| crystal | space group | case | functional | result |
|---|---|---|---|---|
| Fe3PdC | Pm-3m | - | MACE-MPA-0 (machine-learned potential) | softest optical mode frequency at q = 0 (negative if unstable) 129.7 cm^-1 |
| orthorhombic InAgSr | Imm2 | - | HSE06 hybrid DFT | softest optical mode frequency at q = 0 (negative if unstable) 56.19 cm^-1 |
| rhombohedral MgCN2 | R-3m | +1% biaxial strain parallel to (11-20) | GGA-PBEsol | softest optical mode frequency at q = 0 (negative if unstable) 244.3 cm^-1; κ_lat ⊥ c at room temperature 20.21 W m-1 K-1 |
| SnGeSi4 | P3m1 | +1.6% uniaxial strain along [0001], other dimensions held | r2SCAN meta-GGA | softest optical mode frequency at q = 0 (negative if unstable) 42.85 cm^-1 |
| SrMnGe | P4/nmm | - | SevenNet-0 (machine-learned potential) | softest optical mode frequency at q = 0 (negative if unstable) 62.08 cm^-1 |
| Sn4SSe2Te | P2/m | on the lattice of Pb4SSe2Te | r2SCAN meta-GGA | softest optical mode frequency at q = 0 (negative if unstable) -117.1 cm^-1 |
| rhombohedral ordered ZnS0.6Se0.2Te0.2 | R3m | (10-10) in-plane biaxial strain of +3%, no out-of-plane cell relaxation | Stillinger-Weber (force field) | softest optical mode frequency at q = 0 (negative if unstable) 41.43 cm^-1 |
| orthorhombic V2CN | Amm2 | - | PET-OMat-S (machine-learned potential) | softest optical mode frequency at q = 0 (negative if unstable) 191.2 cm^-1 |
| SnPbGe2 | Pmc21 | - | HSE12 | softest optical mode frequency at q = 0 (negative if unstable) 31.54 cm^-1 |
| hexagonal SnTi2 | P63/mmc | +1.5% biaxial strain parallel to (0001) | PET-OMat-S (machine-learned potential) | softest optical mode frequency at q = 0 (negative if unstable) 57.46 cm^-1 |
| YZrB4 | P6/mmm | - | PET-OMat-S (machine-learned potential) | softest optical mode frequency at q = 0 (negative if unstable) 190.4 cm^-1 |
| tetragonal PtLaMgGe2 | I-4m2 | - | r2SCAN meta-GGA | softest optical mode frequency at q = 0 (negative if unstable) 65.59 cm^-1 |